- GeSi2 (space group Imm2), at 2 GPa: r²SCANh calculated smallest direct gap 1.723 eV
- rhombohedral ordered CdSe<sub>0.5</sub>Te<sub>0.5</sub> (space group R3m): PBE0@PBE calculated smallest direct gap 1.604 eV
- MgGeTi2O6 (space group R3), +3% biaxial strain in the (11-20) plane: GLLB-SC calculated smallest direct gap 3.106 eV
- monoclinic Ta<sub>2</sub>YLaO<sub>8</sub> (space group C2): PBE0+D3(BJ) calculated smallest direct gap 6.535 eV
- trigonal ordered W<sub>0.25</sub>Mo<sub>0.75</sub>S<sub>0.25</sub>Se<sub>1.75</sub> (space group P3m1): HSE03 calculated smallest direct gap 1.182 eV
- monoclinic Cu<sub>7</sub>InO<sub>4</sub> (space group C2/m), biaxially strained by +1.5% in the (001) plane: PBE+U calculated smallest direct gap 0.806 eV
- tetragonal InSc<sub>2</sub>YN<sub>4</sub> (space group P4mm), (001) biaxial strain, ε<sub>∥</sub> = -2.25%, ε<sub>⊥</sub> = 0: GW (G₀W₀@PBE) calculated smallest direct gap 1.162 eV
- trigonal AlGa<sub>5</sub>P<sub>6</sub> (space group P3m1), biaxially strained by +0.5% in the (0001) plane: DFT (LDA) calculated smallest direct gap 1.097 eV
- tetragonal AlCuGeSe<sub>4</sub> (space group I-4), biaxially strained by +2% in the (100) plane: DFT-PBEsol calculated smallest direct gap 0.847 eV
- cubic ordered AlP<sub>0.25</sub>As<sub>0.75</sub> (space group P-43m), -1% axial strain in the [001] direction: HSE06@PBE calculated smallest direct gap 1.926 eV
- rhombohedral ordered Sn<sub>0.1</sub>Si<sub>0.4</sub>Ge<sub>0.5</sub> (space group R3m), -0.8% axial strain in the [0001] direction: GFN1-xTB (tight binding) (remark: doubtful: the gap is so narrow that the bands may be crossed or inverted) calculated smallest direct gap 0.617 eV
- monoclinic Ta<sub>3</sub>LaO<sub>9</sub> (space group C2/m): DFT-PBE calculated smallest direct gap 2.478 eV